First-principles data

Calculations on La4AsTe3 (Cmmm) with r2SCAN+rVV10 yield an elongation of the Wulff polyhedron of 1.01, a flatness of the equilibrium crystal habit of 1.01, a fractional area of the dominant set of symmetry-equivalent faces on the Wulff polyhedron of 67 %, a Wulff-shape surface energy Σγ_hkl A_hkl/ΣA_hkl of 0.658 J m-2, a formation energy of a 5 nm nanoparticle of -1.674 eV atom⁻¹ and a sphericity of the Wulff shape of 0.81.
With r2SCAN meta-GGA, we obtain for tetragonal Sr2InTaO6 (strontium indium tantalum oxide) (I4/m) an elongation of the Wulff polyhedron of 1.07, a flatness of the equilibrium crystal habit of 1, a fractional area of the dominant set of symmetry-equivalent faces on the Wulff polyhedron of 17 %, a Wulff-shape surface energy Σγ_hkl A_hkl/ΣA_hkl of 1.349 J m-2, a formation energy of a 5 nm nanoparticle of -2.826 eV atom⁻¹ and a sphericity of the Wulff shape of 0.95.
Calculations on AgGe2As3 (Cc) with r2SCAN+rVV10 yield an elongation of the Wulff polyhedron of 1.01, a flatness of the equilibrium crystal habit of 1.154, a fractional area of the dominant set of symmetry-equivalent faces on the Wulff polyhedron of 30 %, a Wulff-shape surface energy Σγ_hkl A_hkl/ΣA_hkl of 0.65 J m-2, a formation energy of a 5 nm nanoparticle of 0.157 eV atom⁻¹ and a sphericity of the Wulff shape of 0.94.
Calculations on In2HfO5 (Pnma) with r2SCAN meta-GGA yield an elongation of the Wulff polyhedron of 1.08, a flatness of the equilibrium crystal habit of 1.08, a fractional area of the dominant set of symmetry-equivalent faces on the Wulff polyhedron of 55 %, a Wulff-shape surface energy Σγ_hkl A_hkl/ΣA_hkl of 0.928 J m-2, a formation energy of a 5 nm nanoparticle of -2.371 eV atom⁻¹ and a sphericity of the Wulff shape of 0.87.
With r2SCAN meta-GGA, we obtain for orthorhombic calcium scandate (Pnma) an elongation of the Wulff polyhedron of 1.06, a flatness of the equilibrium crystal habit of 1.09, a fractional area of the dominant set of symmetry-equivalent faces on the Wulff polyhedron of 35 %, a Wulff-shape surface energy Σγ_hkl A_hkl/ΣA_hkl of 1.39 J m-2, a formation energy of a 5 nm nanoparticle of -3.561 eV atom⁻¹ and a sphericity of the Wulff shape of 0.931.
Calculations on tetragonal Mn-Zn compound MnZn8 (I4/mmm) with r2SCAN meta-GGA yield an elongation of the Wulff polyhedron of 1.02, a flatness of the equilibrium crystal habit of 1, a fractional area of the dominant set of symmetry-equivalent faces on the Wulff polyhedron of 90 %, a Wulff-shape surface energy Σγ_hkl A_hkl/ΣA_hkl of 0.73 J m-2, a formation energy of a 5 nm nanoparticle of 0.068 eV atom⁻¹ and a sphericity of the Wulff shape of 0.87.
Calculations on monoclinic ordered CdSnSb0.5As1.5 (C2) with r2SCAN+rVV10 (remark: with most of the surface rearranged) yield an elongation of the Wulff polyhedron of 1.04, a flatness of the equilibrium crystal habit of 1.022, a fractional area of the dominant set of symmetry-equivalent faces on the Wulff polyhedron of 21 %, a Wulff-shape surface energy Σγ_hkl A_hkl/ΣA_hkl of 0.65 J m-2, a formation energy of a 5 nm nanoparticle of 0.012 eV atom⁻¹ and a sphericity of the Wulff shape of 0.95.
With r2SCAN+rVV10, we obtain for orthorhombic Sc4Sb3Te (Cmmm) an elongation of the Wulff polyhedron of 1.05, a flatness of the equilibrium crystal habit of 1, a Wulff-shape surface energy Σγ_hkl A_hkl/ΣA_hkl of 0.68 J m-2, a formation energy of a 5 nm nanoparticle of -1.048 eV atom⁻¹ and a sphericity of the Wulff shape of 0.81.
Calculations on orthorhombic Ti-Zn-In compound Ti2Zn2In (Cmmm) with r2SCAN+rVV10 yield an elongation of the Wulff polyhedron of 1.11, a flatness of the equilibrium crystal habit of 1.048, a fractional area of the dominant set of symmetry-equivalent faces on the Wulff polyhedron of 39 %, a Wulff-shape surface energy Σγ_hkl A_hkl/ΣA_hkl of 1.68 J m-2, a formation energy of a 5 nm nanoparticle of -0.031 eV atom⁻¹ and a sphericity of the Wulff shape of 0.93.
Calculations on beta-Gd2B4O9 with r2SCAN meta-GGA yield an elongation of the Wulff polyhedron of 1.12, a flatness of the equilibrium crystal habit of 1.238, a fractional area of the dominant set of symmetry-equivalent faces on the Wulff polyhedron of 27 %, a Wulff-shape surface energy Σγ_hkl A_hkl/ΣA_hkl of 0.94 J m-2, a formation energy of a 5 nm nanoparticle of -2.996 eV atom⁻¹ and a sphericity of the Wulff shape of 0.88.
With r2SCAN meta-GGA, we obtain for tetragonal Ba2Ta5O9 (barium tantalum oxide) (P4/mmm) an elongation of the Wulff polyhedron of 1, a flatness of the equilibrium crystal habit of 1.217, a fractional area of the dominant set of symmetry-equivalent faces on the Wulff polyhedron of 33 %, a Wulff-shape surface energy Σγ_hkl A_hkl/ΣA_hkl of 1.44 J m-2, a formation energy of a 5 nm nanoparticle of -2.671 eV atom⁻¹ and a sphericity of the Wulff shape of 0.90.
Calculations on LaMn2B6 (Immm) with r2SCAN meta-GGA yield an elongation of the Wulff polyhedron of 1.13, a flatness of the equilibrium crystal habit of 1.1, a Wulff-shape surface energy Σγ_hkl A_hkl/ΣA_hkl of 2.085 J m-2 and a formation energy of a 5 nm nanoparticle of -0.360 eV atom⁻¹.
With r2SCAN meta-GGA, we obtain for rhombohedral Nb-Fe-Pt compound Nb3Fe8Pt (R3m) an elongation of the Wulff polyhedron of 1, a flatness of the equilibrium crystal habit of 1.03, a fractional area of the dominant set of symmetry-equivalent faces on the Wulff polyhedron of 27 %, a Wulff-shape surface energy Σγ_hkl A_hkl/ΣA_hkl of 2.53 J m-2, a formation energy of a 5 nm nanoparticle of 0.157 eV atom⁻¹ and a sphericity of the Wulff shape of 0.98.
Calculations on LiMg15 (P-6m2) with r2SCAN meta-GGA yield an elongation of the Wulff polyhedron of 1, a flatness of the equilibrium crystal habit of 1.02, a fractional area of the dominant set of symmetry-equivalent faces on the Wulff polyhedron of 44 %, a Wulff-shape surface energy Σγ_hkl A_hkl/ΣA_hkl of 0.69 J m-2, a formation energy of a 5 nm nanoparticle of 0.116 eV atom⁻¹ and a sphericity of the Wulff shape of 0.93.
With r2SCAN meta-GGA, we obtain for SrEuO2 (R-3m) an elongation of the Wulff polyhedron of 1, a flatness of the equilibrium crystal habit of 1, a fractional area of the dominant set of symmetry-equivalent faces on the Wulff polyhedron of 98 %, a Wulff-shape surface energy Σγ_hkl A_hkl/ΣA_hkl of 0.595 J m-2, a formation energy of a 5 nm nanoparticle of -2.891 eV atom⁻¹ and a sphericity of the Wulff shape of 0.81.
With r2SCAN meta-GGA, we obtain for monoclinic Bi2In3O8 (bismuth indium oxide) (C2/m) an elongation of the Wulff polyhedron of 1.04, a flatness of the equilibrium crystal habit of 2.836, a fractional area of the dominant set of symmetry-equivalent faces on the Wulff polyhedron of 58 %, a Wulff-shape surface energy Σγ_hkl A_hkl/ΣA_hkl of 0.47 J m-2 and a formation energy of a 5 nm nanoparticle of -1.404 eV atom⁻¹.
With r2SCAN meta-GGA, we obtain for trigonal LaAlSi2 (lanthanum aluminum silicide) (P-3m1) an elongation of the Wulff polyhedron of 1, a flatness of the equilibrium crystal habit of 1.017, a fractional area of the dominant set of symmetry-equivalent faces on the Wulff polyhedron of 54 %, a Wulff-shape surface energy Σγ_hkl A_hkl/ΣA_hkl of 0.84 J m-2, a formation energy of a 5 nm nanoparticle of -0.413 eV atom⁻¹ and a sphericity of the Wulff shape of 0.91.
Calculations on tetragonal Rb10O3Br4 (I4/mmm) with r2SCAN+rVV10 yield an elongation of the Wulff polyhedron of 1, a flatness of the equilibrium crystal habit of 1.77, a fractional area of the dominant set of symmetry-equivalent faces on the Wulff polyhedron of 49 %, a Wulff-shape surface energy Σγ_hkl A_hkl/ΣA_hkl of 0.20 J m-2, a formation energy of a 5 nm nanoparticle of -1.466 eV atom⁻¹ and a sphericity of the Wulff shape of 0.82.
With r2SCAN+rVV10, we obtain for zircon-type hafnium silicate an elongation of the Wulff polyhedron of 1.38, a flatness of the equilibrium crystal habit of 1, a fractional area of the dominant set of symmetry-equivalent faces on the Wulff polyhedron of 50 %, a Wulff-shape surface energy Σγ_hkl A_hkl/ΣA_hkl of 1.65 J m-2, a formation energy of a 5 nm nanoparticle of -3.363 eV atom⁻¹ and a sphericity of the Wulff shape of 0.90.
Calculations on orthorhombic ZrMoGe (zirconium molybdenum germanide) (Pnma) with r2SCAN+rVV10 yield an elongation of the Wulff polyhedron of 1.04, a flatness of the equilibrium crystal habit of 1.01, a fractional area of the dominant set of symmetry-equivalent faces on the Wulff polyhedron of 26.6 %, a Wulff-shape surface energy Σγ_hkl A_hkl/ΣA_hkl of 2.39 J m-2, a formation energy of a 5 nm nanoparticle of -0.342 eV atom⁻¹ and a sphericity of the Wulff shape of 0.95.
With r2SCAN meta-GGA, we obtain for perovskite GdVO3 an elongation of the Wulff polyhedron of 1.04, a flatness of the equilibrium crystal habit of 1.05, a Wulff-shape surface energy Σγ_hkl A_hkl/ΣA_hkl of 1.479 J m-2, a formation energy of a 5 nm nanoparticle of -3.115 eV atom⁻¹ and a sphericity of the Wulff shape of 0.94.
Calculations on celestine (SrSO4) (Pnma) with r2SCAN meta-GGA yield an elongation of the Wulff polyhedron of 1.08, a flatness of the equilibrium crystal habit of 1.13, a fractional area of the dominant set of symmetry-equivalent faces on the Wulff polyhedron of 52 %, a Wulff-shape surface energy Σγ_hkl A_hkl/ΣA_hkl of 0.45 J m-2, a formation energy of a 5 nm nanoparticle of -2.371 eV atom⁻¹ and a sphericity of the Wulff shape of 0.87.
With r2SCAN+rVV10, we obtain for monoclinic La3Nb8O24 (lanthanum niobium oxide) (C2/m) (remark: with most of the surface rearranged) an elongation of the Wulff polyhedron of 1.05, a flatness of the equilibrium crystal habit of 1.01, a fractional area of the dominant set of symmetry-equivalent faces on the Wulff polyhedron of 29 %, a Wulff-shape surface energy Σγ_hkl A_hkl/ΣA_hkl of 1.215 J m-2, a formation energy of a 5 nm nanoparticle of -3.046 eV atom⁻¹ and a sphericity of the Wulff shape of 0.93.
Calculations on orthorhombic Sr-Au compound SrAu3 (Pnma) with r2SCAN+rVV10 yield an elongation of the Wulff polyhedron of 1.08, a flatness of the equilibrium crystal habit of 1.01, a fractional area of the dominant set of symmetry-equivalent faces on the Wulff polyhedron of 25 %, a Wulff-shape surface energy Σγ_hkl A_hkl/ΣA_hkl of 0.952 J m-2, a formation energy of a 5 nm nanoparticle of -0.407 eV atom⁻¹ and a sphericity of the Wulff shape of 0.96.
Calculations on monoclinic ZnNi2O3(O2) (C2/m) with r2SCAN meta-GGA yield an elongation of the Wulff polyhedron of 1.06, a flatness of the equilibrium crystal habit of 1.551, a fractional area of the dominant set of symmetry-equivalent faces on the Wulff polyhedron of 43 %, a Wulff-shape surface energy Σγ_hkl A_hkl/ΣA_hkl of 0.66 J m-2, a formation energy of a 5 nm nanoparticle of -0.917 eV atom⁻¹ and a sphericity of the Wulff shape of 0.82.
With r2SCAN meta-GGA, we obtain for rhombohedral BaNb2O3(PO4)2 (R-3m) (remark: with most of the surface rearranged) an elongation of the Wulff polyhedron of 1, a flatness of the equilibrium crystal habit of 1.53, a fractional area of the dominant set of symmetry-equivalent faces on the Wulff polyhedron of 42 %, a Wulff-shape surface energy Σγ_hkl A_hkl/ΣA_hkl of 0.79 J m-2, a formation energy of a 5 nm nanoparticle of -2.750 eV atom⁻¹ and a sphericity of the Wulff shape of 0.88.
With r2SCAN meta-GGA, we obtain for tetragonal Ba3Mn2S6 (barium manganese sulfide) (I4/mmm) an elongation of the Wulff polyhedron of 1, a flatness of the equilibrium crystal habit of 1.27, a fractional area of the dominant set of symmetry-equivalent faces on the Wulff polyhedron of 33 %, a Wulff-shape surface energy Σγ_hkl A_hkl/ΣA_hkl of 0.407 J m-2, a formation energy of a 5 nm nanoparticle of -1.665 eV atom⁻¹ and a sphericity of the Wulff shape of 0.92.
Calculations on Mn3Pd5 (Cmmm) with r2SCAN meta-GGA yield an elongation of the Wulff polyhedron of 1.02, a flatness of the equilibrium crystal habit of 1, a Wulff-shape surface energy Σγ_hkl A_hkl/ΣA_hkl of 1.64 J m-2, a formation energy of a 5 nm nanoparticle of -0.285 eV atom⁻¹ and a sphericity of the Wulff shape of 0.94.
With r2SCAN meta-GGA, we obtain for tetragonal CdIn2GeN4 (I-42m) an elongation of the Wulff polyhedron of 1, a flatness of the equilibrium crystal habit of 1.13, a fractional area of the dominant set of symmetry-equivalent faces on the Wulff polyhedron of 35 %, a Wulff-shape surface energy Σγ_hkl A_hkl/ΣA_hkl of 1.61 J m-2, a formation energy of a 5 nm nanoparticle of 0.096 eV atom⁻¹ and a sphericity of the Wulff shape of 0.93.
With r2SCAN+rVV10, we obtain for orthorhombic Y3Te2 (yttrium telluride) (Pnma) an elongation of the Wulff polyhedron of 1.06, a flatness of the equilibrium crystal habit of 1.04, a fractional area of the dominant set of symmetry-equivalent faces on the Wulff polyhedron of 19 %, a Wulff-shape surface energy Σγ_hkl A_hkl/ΣA_hkl of 0.976 J m-2, a formation energy of a 5 nm nanoparticle of -1.064 eV atom⁻¹ and a sphericity of the Wulff shape of 0.95.
Calculations on monoclinic mercury tungstate (C2/c) with r2SCAN+rVV10 yield an elongation of the Wulff polyhedron of 1.58, a flatness of the equilibrium crystal habit of 1.011, a fractional area of the dominant set of symmetry-equivalent faces on the Wulff polyhedron of 43 %, a Wulff-shape surface energy Σγ_hkl A_hkl/ΣA_hkl of 0.67 J m-2, a formation energy of a 5 nm nanoparticle of -1.664 eV atom⁻¹ and a sphericity of the Wulff shape of 0.89.
Calculations on hexagonal Y3Sc2Sb3 (yttrium scandium antimonide) (P6_3/mcm) with r2SCAN meta-GGA yield an elongation of the Wulff polyhedron of 1.17, a flatness of the equilibrium crystal habit of 1, a fractional area of the dominant set of symmetry-equivalent faces on the Wulff polyhedron of 58 %, a Wulff-shape surface energy Σγ_hkl A_hkl/ΣA_hkl of 0.92 J m-2, a formation energy of a 5 nm nanoparticle of -0.876 eV atom⁻¹ and a sphericity of the Wulff shape of 0.93.